{"compound": "CaZnSn", "space_group": "#216", "method": "TM", "remark": "doubtful: it includes the strain energy of another functional's geometry", "E_form [eV atom⁻¹]": -0.45}
{"compound": "CaAuBi2", "space_group": "#129", "method": "DFT-LDA", "remark": "doubtful: it includes the strain energy of another functional's geometry", "E_form [eV atom⁻¹]": -0.50}